First-principles data

amorphous InGaZnO4 with a low mass density of 5.24 g cm⁻³, Zn atom (bonded to 5 O; 3.65 Å from the defect) at an O vacancy (charge 0; the missing O was bonded to 2 Ga and 2 Zn; nearest metals Ga at 1.5 Å, Ga at 1.6 Å, Zn at 2.5 Å, Zn at 3.3 Å and Zn at 3.6 Å) by HSE06 on r2SCAN geometries (remark: such values missed their lab check; a learned potential made the glass) => C_Q (e²qQ/h) of ⁶⁷Zn 8.5 MHz
gaseous Mo(MeCp), name: (methylcyclopentadienyl)molybdenum by ωB97M-V//ωB97X-D3(BJ) => change in cation energy upon geometry optimization from the neutral structure -0.47 eV, energy of the relaxed anion relative to the anion at the neutral geometry -0.16 eV
α-cristobalite SiO2(101) surface with 4.9 Cl atoms per nm², full inhibitor layer of aniline (bound by aniline + Cl* → C6H6N* + HCl), 1.63 nm² cell, 4.9 molecules per nm² by HSE06-D3(BJ)//r2SCAN+rVV10 (remark: r2SCAN+rVV10 missed its lab check on layers' densities and losses; this layer may not form) => mean energy of reaction per molecule -0.09 eV, ΔE_rxn for re-adsorbing the most weakly bound molecule -0.16 eV
Cu(111) with adsorbed C2H5 and no other surface species or termination layer, coverage 1.14 per nm², intact by RPBE => shortest bond from adsorbate C to surface Cu 2.05 Å